Computed values

- Tl₅Ce₂F₁₂ (C2/m, no. 12): r2SCAN+U N_6s(E_F) of Tl in states/(eV·Tl atom) 0.00, N_6p(E_F) of Tl in states/(eV·Tl atom) 0.001, N_5d(E_F) of Ce in states/(eV·Ce atom) 0.001, N_4f(E_F) of Ce in states/(eV·Ce atom) 4.90, N_2p(E_F) of F in states/(eV·F atom) 0.014
- Ta₆Ru₅Pd (Immm, no. 71): r²SCAN N_5d(E_F) of Ta in states/(eV·Ta atom) 0.90, N_4d(E_F) of Ru in states/(eV·Ru atom) 0.60, N_4d(E_F) of Pd in states/(eV·Pd atom) 0.26
- La₂MgIr₄P₃ (P-4m2, no. 115): r²SCAN N_5d(E_F) of La in states/(eV·La atom) 0.40, N_4f(E_F) of La in states/(eV·La atom) 0.085, N_5d(E_F) of Ir in states/(eV·Ir atom) 0.29, N_3p(E_F) of P in states/(eV·P atom) 0.21
- NiSe₂Br (C2/m, no. 12): r2SCAN+rVV10 N_3d(E_F) of Ni in states/(eV·Ni atom) 0.42, N_4p(E_F) of Se in states/(eV·Se atom) 0.30, N_4p(E_F) of Br in states/(eV·Br atom) 0.56
- Cu₄Au (C2/m, no. 12): r²SCAN N_3d(E_F) of Cu in states/(eV·Cu atom) 0.090, N_5d(E_F) of Au in states/(eV·Au atom) 0.084
- Er5NiPb3 (P63/mcm): r²SCAN N_5d(E_F) of Er in states/(eV·Er atom) 0.95, N_3d(E_F) of Ni in states/(eV·Ni atom) 0.39, N_6s(E_F) of Pb in states/(eV·Pb atom) 0.018, N_6p(E_F) of Pb in states/(eV·Pb atom) 0.21
- NiRhIr (I4mm, no. 107): r²SCAN N_3d(E_F) of Ni in states/(eV·Ni atom) 1.16, N_4d(E_F) of Rh in states/(eV·Rh atom) 1.03, N_5d(E_F) of Ir in states/(eV·Ir atom) 1.22
- YScPd₁₄ (P4/mmm, no. 123): r²SCAN N_4d(E_F) of Y in states/(eV·Y atom) 0.16, N_3d(E_F) of Sc in states/(eV·Sc atom) 0.16, N_4d(E_F) of Pd in states/(eV·Pd atom) 0.82
- La₃PdAg₂ (Cmmm, no. 65): r²SCAN N_5d(E_F) of La in states/(eV·La atom) 1.09, N_4f(E_F) of La in states/(eV·La atom) 0.13, N_4d(E_F) of Pd in states/(eV·Pd atom) 0.19, N_4d(E_F) of Ag in states/(eV·Ag atom) 0.071
- Cu₂Au₆Ge (C2/m, no. 12): r²SCAN N_3d(E_F) of Cu in states/(eV·Cu atom) 0.10, N_5d(E_F) of Au in states/(eV·Au atom) 0.092, N_4s(E_F) of Ge in states/(eV·Ge atom) 0.092, N_4p(E_F) of Ge in states/(eV·Ge atom) 0.52
- Hf2W4Al3C3 (C2/c): r²SCAN N_5d(E_F) of Hf in states/(eV·Hf atom) 0.47, N_5d(E_F) of W in states/(eV·W atom) 0.72, N_3p(E_F) of Al in states/(eV·Al atom) 0.11, N_2p(E_F) of C in states/(eV·C atom) 0.11
- MnZn₃Ga (C2/c, no. 15): r²SCAN N_3d(E_F) of Mn in states/(eV·Mn atom) 0.76, N_3d(E_F) of Zn in states/(eV·Zn atom) 0.011, N_4s(E_F) of Ga in states/(eV·Ga atom) 0.056, N_4p(E_F) of Ga in states/(eV·Ga atom) 0.32
- CaNiIr₂Ga₄ (R-3m, no. 166): r²SCAN N_3d(E_F) of Ca in states/(eV·Ca atom) 0.45, N_3d(E_F) of Ni in states/(eV·Ni atom) 0.65, N_5d(E_F) of Ir in states/(eV·Ir atom) 0.63, N_4s(E_F) of Ga in states/(eV·Ga atom) 0.059, N_4p(E_F) of Ga in states/(eV·Ga atom) 0.30
- Sc₃Cu₂In (P4/mmm, no. 123): r²SCAN N_3d(E_F) of Sc in states/(eV·Sc atom) 0.89, N_3d(E_F) of Cu in states/(eV·Cu atom) 0.12, N_5s(E_F) of In in states/(eV·In atom) 0.023, N_5p(E_F) of In in states/(eV·In atom) 0.28
- Mg₅Au₆ (Immm, no. 71): r²SCAN N_5d(E_F) of Au in states/(eV·Au atom) 0.047
- SrAu₃Si₂ (C2/m, no. 12): r²SCAN N_4d(E_F) of Sr in states/(eV·Sr atom) 0.35, N_5d(E_F) of Au in states/(eV·Au atom) 0.13, N_3p(E_F) of Si in states/(eV·Si atom) 0.52
- MnFeAl₂ (Pmm2, no. 25): r²SCAN N_3d(E_F) of Mn in states/(eV·Mn atom) 0.63, N_3d(E_F) of Fe in states/(eV·Fe atom) 0.60, N_3p(E_F) of Al in states/(eV·Al atom) 0.20
- CaCo₅Ge₃ (Cmcm, no. 63): r²SCAN N_3d(E_F) of Ca in states/(eV·Ca atom) 0.25, N_3d(E_F) of Co in states/(eV·Co atom) 0.59, N_4s(E_F) of Ge in states/(eV·Ge atom) 0.028, N_4p(E_F) of Ge in states/(eV·Ge atom) 0.28
- CaZn₃In (Cmme, no. 67): r²SCAN N_3d(E_F) of Ca in states/(eV·Ca atom) 0.49, N_3d(E_F) of Zn in states/(eV·Zn atom) 0.008, N_5s(E_F) of In in states/(eV·In atom) 0.045, N_5p(E_F) of In in states/(eV·In atom) 0.45
- Mn₂Ir (Pnma, no. 62): r²SCAN N_3d(E_F) of Mn in states/(eV·Mn atom) 0.46, N_5d(E_F) of Ir in states/(eV·Ir atom) 0.55
- Mg₉Ag₁₁In₄ (Cmmm, no. 65): r²SCAN N_4d(E_F) of Ag in states/(eV·Ag atom) 0.028, N_5s(E_F) of In in states/(eV·In atom) 0.083, N_5p(E_F) of In in states/(eV·In atom) 0.35
- ZrNi₆Zn₆ (Immm, no. 71): r²SCAN N_4d(E_F) of Zr in states/(eV·Zr atom) 0.93, N_3d(E_F) of Ni in states/(eV·Ni atom) 0.50, N_3d(E_F) of Zn in states/(eV·Zn atom) 0.013
- ordered Zr₀.₅Ti₀.₅B₂ (P6/mmm, no. 191): r²SCAN N_4d(E_F) of Zr in states/(eV·Zr atom) 0.19, N_3d(E_F) of Ti in states/(eV·Ti atom) 0.32, N_2p(E_F) of B in states/(eV·B atom) 0.031
- NbRhIrCu (F-43m): r²SCAN N_4d(E_F) of Nb in states/(eV·Nb atom) 0.19, N_4d(E_F) of Rh in states/(eV·Rh atom) 0.22, N_5d(E_F) of Ir in states/(eV·Ir atom) 0.19, N_3d(E_F) of Cu in states/(eV·Cu atom) 0.027
- LiMnH₃ (Pmmn, no. 59): r²SCAN N_3d(E_F) of Mn in states/(eV·Mn atom) 0.67, N_1s(E_F) of H in states/(eV·H atom) 0.014
- Rb2SrCu3F12 (C2/m): r²SCAN N_4d(E_F) of Sr in states/(eV·Sr atom) 0.001, N_3d(E_F) of Cu in states/(eV·Cu atom) 0.80, N_2p(E_F) of F in states/(eV·F atom) 0.11
- MnNb₄C₂S₄ (P2/m, no. 10): r²SCAN N_3d(E_F) of Mn in states/(eV·Mn atom) 0.17, N_4d(E_F) of Nb in states/(eV·Nb atom) 0.55, N_2p(E_F) of C in states/(eV·C atom) 0.068, N_3p(E_F) of S in states/(eV·S atom) 0.14
- Ba8Bi6O21 (P-1): r²SCAN N_5d(E_F) of Ba in states/(eV·Ba atom) 0.007, N_6s(E_F) of Bi in states/(eV·Bi atom) 0.14, N_6p(E_F) of Bi in states/(eV·Bi atom) 0.022, N_2p(E_F) of O in states/(eV·O atom) 0.13
- Zr₂AlN MAX phase: r²SCAN N_4d(E_F) of Zr in states/(eV·Zr atom) 0.58, N_3p(E_F) of Al in states/(eV·Al atom) 0.18, N_2p(E_F) of N in states/(eV·N atom) 0.059
- CuZn₄ (I4/m, no. 87): r²SCAN N_3d(E_F) of Cu in states/(eV·Cu atom) 0.084, N_3d(E_F) of Zn in states/(eV·Zn atom) 0.008
- CrFe4Al3 (P4/mmm): r²SCAN N_3d(E_F) of Cr in states/(eV·Cr atom) 0.82, N_3d(E_F) of Fe in states/(eV·Fe atom) 0.82, N_3p(E_F) of Al in states/(eV·Al atom) 0.14
- Mg₂Pt₂Al (C2/c, no. 15): r²SCAN N_5d(E_F) of Pt in states/(eV·Pt atom) 0.13, N_3p(E_F) of Al in states/(eV·Al atom) 0.46